DFT results

Formula & Symmetry & System & Theory & Result \\
\hline
Pt$_{2}$Ag$_{5}$ & C2/m, No. 12 & - & HSE06 & electronic DOS in a window of about ±0.2 eV centered on the Fermi energy 0.222 states/eV per atom \\
TiPt$_{2}$S$_{2}$Se$_{4}$ & P3m1, No. 156 & under 2 GPa & BEEF-vdW & electronic DOS in a window of about ±0.2 eV centered on the Fermi energy 0.230 states/eV per atom \\
C11b Cr$_{2}$Al & I4/mmm, No. 139 & -1% [100] uniaxial strain & HSE06 & electronic DOS in a window of about ±0.2 eV centered on the Fermi energy 0.454 states/eV per atom; Fermi-surface average of v$_{F}$ 5.019 10⁵ m/s; E(ε) − E(0) 1.381 meV per atom; uniaxial stress (tension positive) -3.763 GPa \\
Y$_{2}$Ir$_{2}$In & Immm, No. 71 & - & PBEsol & electronic DOS in a window of about ±0.2 eV centered on the Fermi energy 0.665 states/eV per atom \\